First-principles data

Within r²SCAN, an O atom (bonded to 1 In and 3 Zn at 1.96 to 2.23 Å) in a-In-Zn-O (cation ratio In:Zn = 1:3) (defect-free quenched configuration #4) (remark: such values missed their lab check; a learned potential made the glass) is found to have a ¹⁷O C_Q of -1.71 MHz and a quadrupolar asymmetry of 0.73.

Within ωB97M-V//ωB97X-D3(BJ), the gas-phase dissociation B2(OH)4⁺ → B(OH)2⁺ + B(OH)2 (parent molecule: tetrahydroxydiboron) (remark: not checked against measurements; the ion is at best metastable) is found to have a 0 K dissociation energy of 1.58 eV.

Within ωB97X-D3(BJ), gaseous WO2Cl2⁻ (doublet, anion of: dichlorodioxotungsten) is found to have a W–O distance (center to ligand) of 1.725 Å, a W–Cl distance (center to ligand) of 2.367 Å, an angle subtended at W by two Cl atoms of 90 °, a min ∠Cl-W-O of 112 °, a ∠(Cl–W–O)_max of 113 ° and an angle subtended at W by two O atoms of 114 °.

The reaction Ru(tmm)(CO)3 → Ru(tmm)(CO)2* + CO* (Ru(tmm)(CO)3 = tricarbonyl(trimethylenemethane)ruthenium) at a full inhibitor layer of butanethiol (bound by BuSH → C4H9S* + H*; 5.1 per nm²), less one molecule per cell, on bare C54-phase TiSi2(001) (A = 1.57 nm², P = 10 Pa) was studied in transition-state theory on r2SCAN+rVV10 (remark: not checked against measurements; from a constrained structure, not a true saddle; the product can fall back, so it assumes a further step that takes 1 s; the slab has a lower form; with estimated vibrations), where its base-10 logarithm of the per-site net rate in s⁻¹ at 150 °C, assuming no competing reactions equals -19.4, its base-10 logarithm of the per-site net rate in s⁻¹ at 250 °C, assuming no competing reactions equals -18.6 and its base-10 logarithm of the per-site net rate in s⁻¹ at 350 °C, assuming no competing reactions equals -18.0.

Within LDA on r2SCAN+rVV10 geometries, paired Al_Hf and V_O at the 180° DW on (010) in o-HfO2 (Pca2_1) (tetragonal order retained and polar layers in registry across the DW, defect charge +1, sites (0, 0, 0) and (0.25, -0.25, -0.25) of the nonpolar reference cell, O site coordination 3, 1 pair/53 Å² of DW, DW propagation by intra-tetrahedral O displacement) (remark: not checked against measurements; uncorrected for its images' field, which can attract the wall) is found to have a domain-wall step barrier through the defect, easier direction of 0.028 eV, a domain-wall step barrier through the defect, harder direction of 0.134 eV, a highest overall energy barrier for domain-wall motion past the defect in the easier direction of 0.520 eV and a maximum cumulative energy rise as the domain wall passes the defect, harder direction of 0.553 eV.

an O vacancy with added SH near the interface of amorphous Al2O3 on amorphous InGaZnO4 (0.6 Å into the a-Al2O3 from interface 1) was studied in HISS (remark: one site in one model; a metastable level in HSE06; the passivant doesn't stay bonded at the defect; includes a wider rearrangement of the stack; the same calculation in HSE06 missed its lab check), where its ε(+2/+1) − E_VBM, a-InGaZnO4 equals 1.31 eV.

the gas-phase dissociative ionization e⁻ + GeH2(NMe3) → GeH(NMe3) + H⁺ + 2 e⁻ was studied in CCSD(T)//ωB97X-D3(BJ) (remark: not checked against measurements), where its thermochemical threshold Eth(0 K) equals 16.65 eV.

Within HSE06, near-interfacial V_O defect with one N atom added, a-Al2O3 on a-InGa3Zn2O8 (0.3 Å into the a-InGa3Zn2O8 from interface 1) (remark: one site in one model; includes a wider rearrangement of the stack; a lower structure may be missing; a nearby site is lower; a lower state of another sort isn't counted; not checked against measurements) is found to have an energy required to remove the N atom to a free atom, with the Fermi level at midgap of amorphous InGa3Zn2O8 of 2.62 eV.

Within r2SCAN+rVV10, polar orthorhombic (Pca21) ZrO2 with Mg on 3.12% of the cation sites and W on 3.12% of the cation sites (stress-free, one quasi-random Zr30MgWO64 cell, single domain, axis 1 the long one and 3 along the polarization as counted from fluorite) (remark: not checked against measurements) is found to have a stiffness matrix element C44 of 84 GPa, a stiffness matrix element C55 of 84 GPa and a stiffness matrix element C66 of 119 GPa.

Within PBEsol on rescaled r2SCAN geometries, a free-standing 3.07 nm thick (111) film of Al3Sc (Pm-3m) (13 atomic layers, with 3.5 H atoms/nm² adsorbed in an ordered layer on the top face, 300 K, current along [1-21]) (remark: not checked against measurements) is found to have a Sharvin conductance per width GSh/W at a Fermi-level offset of -0.2 eV of 15.4 G₀/nm, a Sharvin conductance per width GSh/W at a Fermi-level offset of -0.1 eV of 13.6 G₀/nm, a Sharvin conductance per width GSh/W at a Fermi-level offset of +0.1 eV of 14.8 G₀/nm and a Sharvin conductance per width GSh/W at a Fermi-level offset of +0.2 eV of 14.5 G₀/nm.

A C atom (in C2H5Zn; bonded to 2 H, C and Zn) of reacted ZnEt2 (split into C2H5Zn (on W) and C2H5 (on W)) on clean W(110) surface (surface concentration Γ = 0.88 nm⁻²) was studied in r2SCAN+rVV10 (remark: other products may be lower), where its minimum bond distance r_min(C–H) equals 1.09 Å, its length of the longest carbon–hydrogen bond equals 1.10 Å, its d(C–C) equals 1.53 Å, its C–Zn bond length equals 1.96 Å and its height h above the top non-H atom of the adsorbate-free slab equals 4.0 Å.

Within LDA, polar o-ZrO2 co-doped on the cation sublattice with In (6.25%) and Ta (6.25%) (relaxed lattice parameters and positions (zero stress), one Zr28In2Ta2O64 SQS, no configurational averaging) (remark: not checked against measurements) is found to have a VRH bulk modulus of 219 GPa and a GH of 107 GPa.

an isolated pair of neutral N and Cd atoms (lowest electronic state found, classical scattering by the repulsive part of the potential, by centre-of-mass energy) was studied in scalar-relativistic PBE0 (remark: not checked against measurements), where its momentum-transfer cross section at 100 eV equals 2.74 Å², its momentum-transfer cross section at 300 eV equals 1.59 Å², its momentum-transfer cross section at 1000 eV equals 0.798 Å² and its momentum-transfer cross section at 3000 eV equals 0.357 Å².

the gas-phase DI channel e⁻ + InFCl → 2e⁻ + InF⁺ + Cl was studied in ωB97M-V//ωB97X-D3(BJ) (remark: not checked against measurements), where its thermochemical threshold Eth(0 K) equals 11.74 eV.

Within optB88-vdW//PBE0-D3(BJ), the gas-phase reaction Al3H3(CH3)6 → 3 AlH(CH3)2 (remark: not checked against measurements) is found to have a dissociation enthalpy ΔH_diss at 298 K of 237.5 kJ mol⁻¹.

R3m InGaZnO4 with 25% of the Ga atoms replaced by Nb (3.1×10²¹ cm⁻³) (crystal with separate Ga and Zn layers, neutral dopants in a periodic supercell, undoped r2SCAN lattice parameters, Cs site symmetry, without SOC) was studied in r²SCAN (remark: not checked against measurements; another form is close in energy, and other methods may prefer it; dopant states pin the Fermi level, so the carrier count is an estimate), where its mean energy of the minority-spin Nb d level in the conduction band (above the valence band edge) equals 4.70 eV, its bottom of the minority-spin Nb d level in the conduction band (above the valence band edge) equals 4.14 eV, its top of the minority-spin Nb d level in the conduction band (above the valence band edge) equals 5.34 eV, its occupation of the minority-spin Nb d state in the CB equals 0.0 % and its share on Nb of the minority-spin Nb d level in the conduction band equals 62 %.

A Ta-on-Si substitution in zincblende GeSi (off-center tantalum in the +1 charge state, interstitial-like with an adjacent vacancy, ordered host model) was studied in r²SCAN, where its d(Ta–Si) for the nearest Si atom among the neighbours of Ta and of its original site equals 2.48 Å, its Ta–Si stretching force constant for the nearest Si among the neighbors of Ta and of its initial site equals 8.8 eV/Å², its tantalum–germanium separation (2 closest Ge atoms neighbouring Ta or its initial position) equals 2.59 Å, its Ta–Ge stretching force constant for the 2 nearest Ge atoms among the neighbors of Ta and of its initial site equals 6.4 eV/Å², its interatomic distance from Ta to each of its 2nd to 3rd nearest Si among the neighbours of Ta and of its original site equals 2.60 Å and its Ta–Si stretching force constant for the 2nd to 3rd nearest Si atoms among the neighbors of Ta and of its initial site equals 5.3 eV/Å².

Within LAK ΔSCF on r2SCAN geometries, a metal with a share of the trapped electrons at an O vacancy holding one H (charge -1; with two electrons trapped on metals) in a-In-Ga-O (cation ratio In:Ga = 1:5) (remark: not checked against measurements; a learned potential made the glass; without the cell's charged background, about 0.2 eV higher per unit of positive charge; some sites include a lasting rearrangement of the glass; most sites are probably less stable than at charge +1) is found to have a mean Ga 2p core-level binding-energy shift over 7 Ga sites (relative to the Ga mean in the defect-free film) of -0.48 eV, a Ga 2p BE shift vs. the defect-free film's Ga mean (lowest of 7 Ga sites) of -0.85 eV and a shift in Ga 2p core-electron binding energy (ΔCEBE) from the Ga average of the film without defects, maximum of 7 gallium sites of -0.34 eV.

the gas-phase dissociation WO2(OMe)2⁺ → WO(OMe)2 + O⁺ was studied in ωB97M-V//ωB97X-D3(BJ) (remark: not checked against measurements), where its 0 K dissociation energy equals 10.50 eV.

the asymmetric 41.0° grain boundary (1 -11 7)/(3 -3 1) (Σ57) in fluorite CoSi2 was studied in PBEsol (remark: not checked against measurements), where its grain boundary energy equals 1.11 J/m2.

Within r2SCAN+rVV10, the band of the Si-H stretch of SiH bonded to three Si (2 modes per cell) at the reacting site before the step AsH3(g) → AsH2* + H* (at two bonded surface atoms (bare Si and bare Si)) on otherwise H-covered Si(110) (1.3 nm² cell) (remark: not checked against measurements; this method's intensities are noisy on Si and Ge, and weak ones by twofold or more) is found to have an infrared intensity I⊥ (per cell, field perpendicular to the surface plane) of 20 km/mol.

Within optB88-vdW//rev-vdW-DF2, the reaction cyclo[CCHCHCHCH]* → CHCHCHCHC* on Al/Ni-terminated NiAl(110) (remark: the same calculation in rev-vdW-DF2 missed its lab check) is found to have an activation barrier relative to the adsorbed reactant of 1.19 eV.

gaseous ReO2F (name: fluorodioxorhenium) was studied in ωB97X-D3(BJ), where its Hirshfeld charge of the rhenium atom equals 0.69 e, its partial charge per O atom (Hirshfeld) equals -0.26 e and its Hirshfeld charge of the fluorine atom equals -0.17 e.

A Ti atom (bonded to 6 N at 1.74 to 2.55 Å; bonded to the added N; 0.3 Å outside the electrode's outer plane) at N on O's site (2.1 Å into the amorphous HfO2 from the electrode's outer plane) in a stack of TiN(001)–amorphous HfO2–TiN(001) junction with O added at an areal density of 5.2 nm⁻² was studied in PBEsol ΔSCF on r2SCAN geometries (remark: atoms' shifts narrowly missed their lab check; one small model of the interface; the stack has a lower, rebuilt form), where its EB(Ti 2p, with defect) − EB(Ti 2p, same atom without defect) equals -0.77 eV, its ΔEB^initial(Ti 2p) vs. the same atom without the defect equals -1.01 eV and its final-state term of ΔEB(Ti 2p) relative to the same atom in the defect-free model equals 0.24 eV.

Within transition-state theory on r2SCAN+rVV10, the reaction Mo(cht)(CO)3 → Mo(cht)(CO)2* + CO* (Mo(cht)(CO)3 = tricarbonyl(cycloheptatriene)molybdenum) at a full inhibitor layer of 3-hexyne (bound by hexyne → C6H9* + ½ H2; 3.3 per nm²), less one molecule per cell, on clean Mo(110) surface (A = 1.54 nm², P = 10 Pa) (remark: not checked against measurements; a spectator ligand has slipped on or left its metal; from a constrained structure, not a true saddle; with estimated vibrations) is found to have a log10(k_−1/s⁻¹) for the reverse step at 250 °C of 6.7 and a log10 of the reaction probability per impingement at T = 250 °C of 0.0.

An O atom (bonded to 1 In, 1 Ga and 1 Zn; 3.56 Å from the defect) at interstitial H (charge +1; as a hydroxyl; nearest metals In at 2.7 Å, In at 2.8 Å, Zn at 2.9 Å, In at 3.2 Å and In at 3.6 Å) in amorphous InGaZnO4 with a low mass density of 4.75 g cm⁻³ was studied in r²SCAN (remark: not checked against measurements; a learned potential made the glass; includes a lasting rearrangement of the glass; without the cell's charged background, about 0.2 eV higher per unit of positive charge; with the core hole its sign may differ), where its initial-state O 1s core-level binding energy shift relative to the O average in the defect-free film equals 0.22 eV and its initial-state O 1s core-level binding energy shift relative to the same atom in the defect-free structure equals -0.12 eV.

Within r2SCAN with semicore states, an O atom (bonded to 1 Ga and 2 Zn at 1.89 to 2.02 Å) in amorphous multicomponent oxide with In, Ga and Zn cations in a mole ratio of 2:1:3 (defect-free quenched configuration #1) (remark: such values missed their lab check; a learned potential made the glass; the sign means little, as η is near 1) is found to have a ¹⁷O C_Q of -2.00 MHz.

Within HSE06, a P interstitial defect in orthorhombic As1 Ge1 Se1 (Pnna) (remark: a lower state may be missing; the guest may have taken a host atom's site; this method missed its lab check) is found to have a double donor level (2+/+) above Ev of 0.59 eV and a double donor level (2+/+) below Ec of 1.72 eV.

The reaction AlMe2(OiPr) → AlMe(OiPr)* + Me* (AlMe2(OiPr) = isopropoxodimethylaluminium) on clean Ru(0001) surface (1.01 nm² surface unit cell) was studied in r2SCAN+rVV10 (remark: not checked against measurements), where its adsorbed-product state energy with respect to the isolated reactants (with annealing of the surface) equals -3.15 eV.

Within r2SCAN + one-dimensional multiphonon theory with HSE06 coupling, Ir on In's site in zinc-blende InP (F-43m) (net spin 2 μB at charge 0 and 3 μB at charge -1) (remark: the spin is unsure; such values missed their lab check badly, and real capture can be far faster) is found to have a direct multiphonon electron capture cross-section at 300 K, charge state 0 of 1.1e-16 cm².

Within transition-state theory on RPBE//r2SCAN+rVV10, the etch step (*O)3SiCl + HF(g) + NH3(g) → (*O)3SiF + HCl(g) + NH3(g) (HF replacing Cl, with NH3 as the proton's relay) on chlorine-covered α-cristobalite SiO2(101) at 4.9 Cl atoms/nm² (1.63 nm² supercell) (remark: r2SCAN+rVV10 missed its lab check on barriers; the products lie above the transition state) is found to have a common logarithm of the rate coefficient in s⁻¹ for crossing the barrier from the adsorbed state at 25 °C of 3.3.

Within PBE0-D3(BJ)//ωB97X-D3(BJ), gaseous Ir(EtCp)⁻ (quartet, anion of: (ethylcyclopentadienyl)iridium) is found to have an electronic energy of the doublet relative to the quartet of 0.50 eV.